Simulation summary

According to HSE06, CsZnTlF4 in I4mm has a conduction-band effective mass of 0.59 m0.
According to BEEF-vdW, PbHg2ZnSe4 in Pm (remark: doubtful: the gap is so narrow that the bands may be inverted) has a conduction-band effective mass of 0.25 m0.
At the r²SCAN level, Cd3SbBr3 in Pm shows a conduction-band effective mass of 0.19 m0.
According to SCAN+rVV10, Be2Si2BiSb3 in C2 has a conduction-band effective mass of 0.30 m0.
At the optB88-vdW level, Sr4As2HBr in R-3m shows a conduction-band effective mass of 0.31 m0.
At the LDA level, NaBrCl2 in R-3m shows a conduction-band effective mass of 0.74 m0.
At the GLLB-SC level, Cd4As3P5 in P2 shows a conduction-band effective mass of 0.27 m0.
According to r²SCAN, LaBiSc2O6 in R3 has a conduction-band effective mass of 0.68 m0.
According to r²SCAN+rVV10, Mg2Si2PSb3 in C2 has a conduction-band effective mass of 0.30 m0.
According to PBEsol+D3, Cs2ZnCl4 in I4/mmm has a conduction-band effective mass of 0.53 m0.
According to TM, La4Ge2Br3Cl in Cm (remark: doubtful) has a conduction-band effective mass of 0.31 m0.
According to GAM, Cd4ZnHgSe6 in P1 (remark: doubtful: the gap is so narrow that the bands may be inverted) has a conduction-band effective mass of 0.03 m0.